H2O* → OH* + H* on Mo(110) precovered with 8.0 O/nm², 1.12 nm² surface supercell by rev-vdW-DF2 (remark: not checked against measurements) -> reaction energy with each species adsorbed separately -0.85 eV
the reaction cyclo[C(CHCH3)CHCHCHCHCH]* → cyclo[C(CHCH2)CHCHCHCHCH]* + H* on Ru(0001) by RPBE//rev-vdW-DF2 (remark: not checked against measurements) -> reaction energy with each species adsorbed separately -0.10 eV